First-principles data

With HSE06 hybrid DFT, we obtain for Be_Al–Y_Al in AlN (charge 0, spin 1/2, about C1 symmetry, nucleus: N with 1 Be at 1.79 Å and 3 Al at 1.88 to 1.89 Å, 2.61 Å from the atom with the most spin) a ¹⁴N A-tensor eigenvalue of smallest magnitude of 9.20 MHz, a ¹⁴N HFC principal value Aii (second largest in magnitude) of 9.23 MHz, a largest-magnitude principal component of the nitrogen-14 hyperfine interaction of 33.7 MHz and a core polarisation term of the ¹⁴N isotropic HFCC of -7.93 MHz.

With HSE06 hybrid DFT, we obtain for Cd_Ga–Mn_Ga in GaN (charge 0, spin 3/2, about Cs symmetry, nucleus: N with 1 Mn at 1.79 Å, 2 Ga at 1.96 Å and 1 Cd at 2.26 Å, 1.79 Å from the atom with the most spin) a ¹⁴N A-tensor eigenvalue of smallest magnitude of -1.29 MHz, a ¹⁴N HFC principal value Aii (second largest in magnitude) of -4.89 MHz, a largest-magnitude principal component of the nitrogen-14 hyperfine interaction of -8.71 MHz and a core polarisation term of the ¹⁴N isotropic HFCC of 2.46 MHz.

With HSE06 hybrid DFT, we obtain for Si on B's site next to a vacancy of N in BN [F-43m] (charge +1, spin 1/2, about Cs symmetry, nucleus: N with 4 B at 1.52 to 1.56 Å, 1.52 Å from the atom with the most spin, mean of 2 alike) a ¹⁴N A-tensor eigenvalue of smallest magnitude of 7.71 MHz, a ¹⁴N HFC principal value Aii (second largest in magnitude) of 7.76 MHz, a largest-magnitude principal component of the nitrogen-14 hyperfine interaction of 14.5 MHz and a core polarisation term of the ¹⁴N isotropic HFCC of -1.66 MHz.

With HSE06 hybrid DFT, we obtain for Tc_Si in β-Si₃N₄ (charge +2, spin 1/2, about Cs symmetry, nucleus: N with 2 Si at 1.78 to 1.79 Å and 1 Tc at 1.83 Å, 1.83 Å from the atom with the most spin) a ¹⁴N A-tensor eigenvalue of smallest magnitude of 0.68 MHz, a ¹⁴N HFC principal value Aii (second largest in magnitude) of -4.79 MHz, a largest-magnitude principal component of the nitrogen-14 hyperfine interaction of -7.56 MHz and a core polarisation term of the ¹⁴N isotropic HFCC of 0.33 MHz.